Simulation summary

Q: What does LAK with a full core hole on r²SCAN geometries give for an O atom (neighbours Ga at 1.83 Å (which has 4 O), Ga at 1.83 Å (4 O), Zn at 1.92 Å (4 O)) in In-Ga-Zn oxide (amorphous, 1:3:2 metal atomic ratio) (defect-free, melt-quenched sample 8, broadened by 1 eV, energy scale aligned to the experimental peak of ZnO) (remark: not checked against measurements; a learned potential made the glass)?
A: The X-ray absorption cross-section σ at O K-edge peak 1 of 2 is 1.39 Mb and the σ_peak (O K-edge, 2nd of 2 peaks) is 0.38 Mb.

Task: estimate the LAK with a full core hole on r²SCAN geometries result for an O atom (neighbours Zn at 1.93 Å (which has 4 O), Zn at 2.04 Å (4 O), In at 2.21 Å (5 O), In at 2.47 Å (6 O); 2.46 Å from the defect) at an O vacancy (charge 0; the missing O was bonded to 2 In and 2 Zn; nearest metals Zn at 1.7 Å, In at 1.8 Å, In at 2.1 Å, Zn at 2.3 Å and Zn at 3.0 Å) in amorphous ternary oxide containing indium and zinc in a mole ratio of 1 to 1 (1 eV broadening, energies calibrated against the measured ZnO peak) (remark: not checked against measurements; a learned potential made the glass).
Answer: X-ray absorption cross-section σ at O K-edge peak 1 of 2 1.09 Mb and σ_peak (O K-edge, 2nd of 2 peaks) 0.57 Mb

Q: What does r²SCAN with half a core hole give for an O atom (neighbours Zn at 1.94 Å (which has 4 O), Zn at 1.95 Å (4 O), Zn at 2.01 Å (4 O), In at 2.11 Å (6 O)) in amorphous InGaZnO4 (cooled at 3 K/ps) (defect-free, quenched sample 7, 1 eV broadening, energy scale calibrated to ZnO's measured peak) (remark: not checked against measurements; a learned potential made the glass)?
A: The X-ray absorption cross-section σ at O K-edge peak 1 of 2 is 1.32 Mb and the σ_peak (O K-edge, 2nd of 2 peaks) is 1.03 Mb.

Q: What does LAK with a full core hole on r²SCAN geometries give for an O atom (neighbours Ga at 1.96 Å (which has 4 O), In at 2.22 Å (5 O), In at 2.27 Å (5 O), In at 2.30 Å (6 O); 2.42 Å from the defect) at an O vacancy (charge +2; the missing O was bonded to 4 In; nearest metals In at 2.2 Å, In at 2.4 Å, In at 2.6 Å, Ga at 2.7 Å and In at 2.8 Å) in In-Ga-Zn oxide (amorphous, 2:3:1 metal atomic ratio) (1 eV broadening, energies calibrated against the measured ZnO peak) (remark: not checked against measurements; a learned potential made the glass)?
A: The X-ray absorption cross-section σ at O K-edge peak 1 of 4 is 1.60 Mb, the σ_peak (O K-edge, 2nd of 4 peaks) is 0.59 Mb, the O K-edge XANES intensity at the top of peak 3 of 4 (as a cross section) is 0.44 Mb and the O K-edge XAS peak cross-section (peak 4 of 4) is 0.46 Mb.

Q: What does r²SCAN with half a core hole give for an O atom (neighbours Ga at 1.89 Å (which has 4 O), In at 2.19 Å (5 O), In at 2.20 Å (5 O), In at 2.51 Å (6 O)) in In-Ga-Zn oxide (amorphous, 10:1:1 metal atomic ratio) (defect-free, melt-quenched sample 5, broadened by 1 eV, energy scale aligned to the experimental peak of ZnO) (remark: not checked against measurements; a learned potential made the glass)?
A: The X-ray absorption cross-section σ at O K-edge peak 1 of 3 is 0.88 Mb, the σ_peak (O K-edge, 2nd of 3 peaks) is 1.12 Mb and the O K-edge XANES intensity at the top of peak 3 of 3 (as a cross section) is 1.14 Mb.

Task: estimate the LAK with a full core hole on r²SCAN geometries result for an O atom (neighbours Zn at 1.96 Å (which has 4 O), Zn at 1.98 Å (5 O), In at 2.13 Å (5 O), Zn at 2.23 Å (4 O)) in amorphous ternary oxide containing indium and zinc in a mole ratio of 1 to 5 (defect-free, melt-quenched sample 2, broadened by 1 eV, energy scale aligned to the experimental peak of ZnO) (remark: not checked against measurements; a learned potential made the glass).
Answer: X-ray absorption cross-section σ at O K-edge peak 1 of 3 0.92 Mb, σ_peak (O K-edge, 2nd of 3 peaks) 0.86 Mb and O K-edge XANES intensity at the top of peak 3 of 3 (as a cross section) 0.50 Mb

Q: What does r²SCAN with a full core hole give for an O atom (neighbours Zn at 1.99 Å (which has 4 O), In at 2.14 Å (6 O), In at 2.17 Å (6 O), In at 2.17 Å (5 O)) in amorphous ternary oxide containing indium and zinc in a mole ratio of 1 to 2 (defect-free, melt-quenched sample 1, broadened by 1 eV, energy scale aligned to the experimental peak of ZnO) (remark: not checked against measurements; a learned potential made the glass)?
A: The X-ray absorption cross-section σ at O K-edge peak 1 of 2 is 1.02 Mb and the σ_peak (O K-edge, 2nd of 2 peaks) is 0.70 Mb.

Task: estimate the LAK with a full core hole on r²SCAN geometries result for an O atom (neighbours Ga at 1.81 Å (which has 4 O), Ga at 1.85 Å (4 O), Zn at 1.98 Å (5 O)) in amorphous Ga-Zn oxide (Ga:Zn = 1:1) (defect-free, quenched sample 1, 1 eV broadening, energy scale calibrated to ZnO's measured peak) (remark: not checked against measurements; a learned potential made the glass).
Answer: X-ray absorption cross-section σ at O K-edge peak 1 of 2 1.01 Mb and σ_peak (O K-edge, 2nd of 2 peaks) 0.67 Mb

Task: estimate the r²SCAN with a full core hole result for an O atom (of a hydroxyl; neighbours In at 2.10 Å (which has 5 O), In at 2.27 Å (6 O); H at 0.981 Å; 0.98 Å from the defect) at interstitial H (charge +1; as a hydroxyl; nearest metals In at 2.6 Å, In at 2.6 Å, In at 2.6 Å, In at 2.7 Å and In at 2.8 Å) in amorphous In₂O₃ (1 eV broadening, energies calibrated against the measured ZnO peak) (remark: not checked against measurements; a learned potential made the glass).
Answer: X-ray absorption cross-section σ at O K-edge peak 1 of 4 0.61 Mb, σ_peak (O K-edge, 2nd of 4 peaks) 1.08 Mb, O K-edge XANES intensity at the top of peak 3 of 4 (as a cross section) 0.70 Mb and O K-edge XAS peak cross-section (peak 4 of 4) 0.37 Mb

Q: What does r²SCAN with half a core hole give for an O atom (of a hydroxyl; neighbours In at 2.18 Å (which has 6 O), In at 2.29 Å (6 O), In at 2.56 Å (6 O); H at 0.975 Å; 0.97 Å from the defect) at interstitial H (charge +1; as a hydroxyl; nearest metals Zn at 2.5 Å, In at 2.6 Å, In at 2.7 Å, In at 2.9 Å and In at 3.1 Å) in amorphous ternary oxide containing indium and zinc in a mole ratio of 5 to 1 (1 eV broadening, energies calibrated against the measured ZnO peak) (remark: not checked against measurements; a learned potential made the glass)?
A: The X-ray absorption cross-section σ at O K-edge peak 1 of 3 is 0.81 Mb, the σ_peak (O K-edge, 2nd of 3 peaks) is 1.48 Mb and the O K-edge XANES intensity at the top of peak 3 of 3 (as a cross section) is 0.58 Mb.

Task: estimate the r²SCAN with half a core hole result for the mean spectrum of 8 random O atoms in In-Ga-Zn oxide (amorphous, 2:1:3 metal atomic ratio) (defect-free, melt-quenched sample 7, broadened by 1 eV, energy scale aligned to the experimental peak of ZnO) (remark: not checked against measurements; a learned potential made the glass).
Answer: peak photoabsorption cross section in the single-peaked O K-edge spectrum 0.99 Mb

Task: estimate the r²SCAN with half a core hole result for an O atom (neighbours Ga at 1.83 Å (which has 4 O), Ga at 1.84 Å (4 O), Ga at 1.91 Å (4 O)) in amorphous ternary oxide containing gallium and zinc in a mole ratio of 5 to 1 (defect-free, melt-quenched sample 5, broadened by 1 eV, energy scale aligned to the experimental peak of ZnO) (remark: not checked against measurements; a learned potential made the glass).
Answer: X-ray absorption cross-section σ at O K-edge peak 1 of 2 0.72 Mb and σ_peak (O K-edge, 2nd of 2 peaks) 1.37 Mb

Q: What does r²SCAN with half a core hole give for an O atom (of a hydroxyl; neighbours Zn at 1.94 Å (which has 4 O), In at 2.29 Å (5 O), In at 2.33 Å (6 O); H at 0.969 Å; 0.97 Å from the defect) at interstitial H (charge +1; as a hydroxyl; nearest metals Zn at 2.3 Å, Zn at 2.5 Å, In at 2.6 Å, In at 2.8 Å and In at 2.8 Å) in In-Ga-Zn oxide (amorphous, 3:1:1 metal atomic ratio) (1 eV broadening, energies calibrated against the measured ZnO peak) (remark: not checked against measurements; a learned potential made the glass; includes a lasting rearrangement of the glass)?
A: The X-ray absorption cross-section σ at O K-edge peak 1 of 3 is 1.06 Mb, the σ_peak (O K-edge, 2nd of 3 peaks) is 1.04 Mb and the O K-edge XANES intensity at the top of peak 3 of 3 (as a cross section) is 0.68 Mb.

Task: estimate the LAK with a full core hole on r²SCAN geometries result for an O atom (of a hydroxyl; neighbours Ga at 1.92 Å (which has 4 O), Ga at 1.94 Å (5 O); H at 0.990 Å; 0.99 Å from the defect) at interstitial H (charge +1; as a hydroxyl; nearest metals Ga at 2.4 Å, Ga at 2.4 Å, Ga at 2.6 Å, Ga at 2.9 Å and Ga at 2.9 Å) in amorphous ternary oxide containing gallium and zinc in a mole ratio of 2 to 1 (1 eV broadening, energies calibrated against the measured ZnO peak) (remark: not checked against measurements; a learned potential made the glass; includes a lasting rearrangement of the glass).
Answer: peak photoabsorption cross section in the single-peaked O K-edge spectrum 1.49 Mb

Q: What does r²SCAN with half a core hole give for an O atom (neighbours Ga at 1.84 Å (which has 4 O), Ga at 1.90 Å (5 O), Ga at 1.91 Å (3 O); 2.96 Å from the defect) at an O vacancy (charge 0; the missing O was bonded to 1 In and 2 Ga; nearest metals Ga at 1.3 Å, Ga at 1.7 Å, In at 2.5 Å, Ga at 3.1 Å and Ga at 3.4 Å) in amorphous In-Ga-Zn oxide (In:Ga:Zn = 1:4:1) (1 eV broadening, energy scale calibrated to ZnO's measured peak) (remark: not checked against measurements; a learned potential made the glass)?
A: The peak photoabsorption cross section in the single-peaked O K-edge spectrum is 1.25 Mb.

Q: What does r²SCAN with half a core hole give for an O atom (of a hydroxyl; neighbours In at 2.16 Å (which has 5 O), In at 2.36 Å (7 O), In at 2.47 Å (6 O); H at 0.979 Å; 0.98 Å from the defect) at interstitial H (charge +1; as a hydroxyl; nearest metals In at 2.7 Å, In at 2.7 Å, In at 2.8 Å, In at 2.9 Å and In at 3.0 Å) in amorphous ternary oxide containing indium and gallium in a mole ratio of 3 to 1 (1 eV broadening, energies calibrated against the measured ZnO peak) (remark: not checked against measurements; a learned potential made the glass; includes a lasting rearrangement of the glass)?
A: The X-ray absorption cross-section σ at O K-edge peak 1 of 4 is 0.74 Mb, the σ_peak (O K-edge, 2nd of 4 peaks) is 1.24 Mb, the O K-edge XANES intensity at the top of peak 3 of 4 (as a cross section) is 1.49 Mb and the O K-edge XAS peak cross-section (peak 4 of 4) is 0.45 Mb.

Q: What does r²SCAN with a full core hole give for an O atom (neighbours Ga at 1.89 Å (which has 4 O), Zn at 1.97 Å (3 O), Zn at 2.06 Å (4 O), Zn at 2.28 Å (5 O); 2.22 Å from the defect) at an O vacancy (charge +2; the missing O was bonded to 4 Zn; nearest metals Zn at 2.1 Å, Zn at 2.4 Å, Zn at 2.6 Å, Zn at 3.0 Å and Ga at 3.2 Å) in amorphous ternary oxide containing gallium and zinc in a mole ratio of 1 to 5 (1 eV broadening, energies calibrated against the measured ZnO peak) (remark: not checked against measurements; a learned potential made the glass; includes a lasting rearrangement of the glass)?
A: The X-ray absorption cross-section σ at O K-edge peak 1 of 4 is 1.24 Mb, the σ_peak (O K-edge, 2nd of 4 peaks) is 0.76 Mb, the O K-edge XANES intensity at the top of peak 3 of 4 (as a cross section) is 0.43 Mb and the O K-edge XAS peak cross-section (peak 4 of 4) is 0.47 Mb.

Task: estimate the LAK with a full core hole on r²SCAN geometries result for the mean spectrum of 8 random O atoms in amorphous Ga₂O₃ (defect-free, melt-quenched sample 7, broadened by 1 eV, energy scale aligned to the experimental peak of ZnO) (remark: not checked against measurements; a learned potential made the glass).
Answer: X-ray absorption cross-section σ at O K-edge peak 1 of 2 1.05 Mb and σ_peak (O K-edge, 2nd of 2 peaks) 0.77 Mb

Q: What does r²SCAN with a full core hole give for an O atom (neighbours Ga at 1.90 Å (which has 5 O), Ga at 2.00 Å (5 O), In at 2.08 Å (6 O), In at 2.20 Å (6 O)) in amorphous ternary oxide containing indium and gallium in a mole ratio of 1 to 1 (defect-free, melt-quenched sample 6, broadened by 1 eV, energy scale aligned to the experimental peak of ZnO) (remark: not checked against measurements; a learned potential made the glass)?
A: The X-ray absorption cross-section σ at O K-edge peak 1 of 2 is 1.41 Mb and the σ_peak (O K-edge, 2nd of 2 peaks) is 0.72 Mb.

Q: What does LAK with a full core hole on r²SCAN geometries give for an O atom (neighbours Ga at 1.86 Å (which has 4 O), Ga at 1.89 Å (4 O), Ga at 1.98 Å (3 O); 3.29 Å from the defect) at an O vacancy (charge 0; the missing O was bonded to 2 In, 1 Ga and 1 Zn; nearest metals In at 1.7 Å, Ga at 1.8 Å, In at 2.7 Å, Zn at 2.7 Å and Ga at 3.6 Å) in In-Ga-Zn oxide (amorphous, 3:1:2 metal atomic ratio) (1 eV broadening, energies calibrated against the measured ZnO peak) (remark: not checked against measurements; a learned potential made the glass)?
A: The X-ray absorption cross-section σ at O K-edge peak 1 of 3 is 1.22 Mb, the σ_peak (O K-edge, 2nd of 3 peaks) is 0.73 Mb and the O K-edge XANES intensity at the top of peak 3 of 3 (as a cross section) is 0.34 Mb.

Q: What does r²SCAN with half a core hole give for an O atom (of a hydroxyl; neighbours In at 2.25 Å (which has 5 O), In at 2.29 Å (6 O), In at 2.32 Å (6 O); H at 0.971 Å; 0.97 Å from the defect) at interstitial H (charge +1; as a hydroxyl; nearest metals Zn at 2.4 Å, In at 2.6 Å, Zn at 2.8 Å, In at 2.9 Å and In at 2.9 Å) in amorphous ternary oxide containing indium and zinc in a mole ratio of 2 to 1 (1 eV broadening, energies calibrated against the measured ZnO peak) (remark: not checked against measurements; a learned potential made the glass)?
A: The X-ray absorption cross-section σ at O K-edge peak 1 of 3 is 0.98 Mb, the σ_peak (O K-edge, 2nd of 3 peaks) is 1.18 Mb and the O K-edge XANES intensity at the top of peak 3 of 3 (as a cross section) is 0.67 Mb.

Q: What does LAK with a full core hole on r²SCAN geometries give for an O atom (neighbours Ga at 1.93 Å (which has 5 O), Zn at 2.00 Å (4 O), In at 2.10 Å (5 O)) in In-Ga-Zn oxide (amorphous, 2:1:2 metal atomic ratio) (defect-free, melt-quenched sample 7, broadened by 1 eV, energy scale aligned to the experimental peak of ZnO) (remark: not checked against measurements; a learned potential made the glass)?
A: The X-ray absorption cross-section σ at O K-edge peak 1 of 3 is 0.89 Mb, the σ_peak (O K-edge, 2nd of 3 peaks) is 0.75 Mb and the O K-edge XANES intensity at the top of peak 3 of 3 (as a cross section) is 0.54 Mb.

Task: estimate the LAK with a full core hole on r²SCAN geometries result for an O atom (neighbours Ga at 1.81 Å (which has 4 O), Zn at 1.87 Å (3 O), In at 2.08 Å (5 O); 2.71 Å from the defect) at an O vacancy (charge 0; the missing O was bonded to 1 In, 1 Ga and 1 Zn; nearest metals Ga at 1.7 Å, In at 1.8 Å, Zn at 1.9 Å, Ga at 3.7 Å and In at 4.0 Å) in In-Ga-Zn oxide (amorphous, 1:2:1 metal atomic ratio) (1 eV broadening, energies calibrated against the measured ZnO peak) (remark: not checked against measurements; a learned potential made the glass).
Answer: X-ray absorption cross-section σ at O K-edge peak 1 of 4 0.83 Mb, σ_peak (O K-edge, 2nd of 4 peaks) 0.77 Mb, O K-edge XANES intensity at the top of peak 3 of 4 (as a cross section) 0.79 Mb and O K-edge XAS peak cross-section (peak 4 of 4) 0.43 Mb

Q: What does r²SCAN with half a core hole give for an O atom (neighbours In at 2.06 Å (which has 5 O), In at 2.15 Å (6 O), In at 2.25 Å (5 O)) in In-Ga-Zn oxide (amorphous, 4:2:3 metal atomic ratio) (defect-free, melt-quenched sample 6, broadened by 1 eV, energy scale aligned to the experimental peak of ZnO) (remark: not checked against measurements; a learned potential made the glass)?
A: The X-ray absorption cross-section σ at O K-edge peak 1 of 4 is 1.12 Mb, the σ_peak (O K-edge, 2nd of 4 peaks) is 0.79 Mb, the O K-edge XANES intensity at the top of peak 3 of 4 (as a cross section) is 0.47 Mb and the O K-edge XAS peak cross-section (peak 4 of 4) is 0.48 Mb.